Computed values

* T-phase (P42/nmc) HfO₂ (001) film with 8 layers of metal ions and vacuum on both sides, 3.6 x 3.6 x 5.2 Å reference cell for hkl, uncovered surfaces: r2SCAN+rVV10 (remark: the same calculation in HSE06 missed its lab check; the k-mesh can miss a band edge) E_vac − E_VBM(bulk) averaged over both surfaces 8.35 eV
* unsupported 3-cation-layer ZrO₂ (100) slab cleaved from the monoclinic P21/c phase, nothing adsorbed on either face: one-shot HSE06 on r2SCAN+rVV10 orbitals and geometries (remark: not checked against measurements; the k-mesh can miss a band edge) ionization energy of the surface with the higher vacuum level 7.67 eV, ionization energy of the surface with the lower vacuum level 6.49 eV, higher-vacuum-level-side electron affinity 3.30 eV, electron affinity χ at the face with the lower vacuum level 2.12 eV, calculated energy band gap (counting any surface states) 4.37 eV
* T-phase (P42/nmc) Hf₀.₅Zr₀.₅O₂ (001) film with 6 layers of metal ions and vacuum on both sides, (hkl) in the 3.6 × 3.6 × 5.2 Å cell setting, Hf/Zr ordered in alternate planes, in-plane εxx = εyy = -1.5%, no adsorbates: HSE06 on r2SCAN+rVV10 geometries (remark: not checked against measurements; the k-mesh can miss a band edge) E_vac − E_VBM averaged over both surfaces 8.55 eV, electron affinity averaged over both surfaces 3.21 eV, calculated energy band gap (counting any surface states) 5.34 eV